Simulation summary

With PBEsol+DMFT, we obtain for MoOs3 (space group Pmmn) a largest persistent d-electron local moment in the paramagnet of 0.083 Bohr magnetons, a maximum short-time (τ = 0) d-shell moment of 1.743 Bohr magnetons and an effective mass enhancement of 1.019.
With PBEsol+DMFT, we obtain for Lu3MnFeSb3O14 (space group R-3m) (remark: not the ground state) a largest persistent d-electron local moment in the paramagnet of 4.827 Bohr magnetons and a maximum short-time (τ = 0) d-shell moment of 4.845 Bohr magnetons.
With PBEsol+DMFT, we obtain for FeP2S4 (space group C2/m) a largest persistent d-electron local moment in the paramagnet of 0.381 Bohr magnetons, a maximum short-time (τ = 0) d-shell moment of 1.534 Bohr magnetons and an effective mass enhancement of 1.351.
Calculations on Hf8Co (space group I4/mmm) with PBEsol+DMFT yield a largest persistent d-electron local moment in the paramagnet of 0.369 Bohr magnetons, a maximum short-time (τ = 0) d-shell moment of 1.502 Bohr magnetons and an effective mass enhancement of 1.079.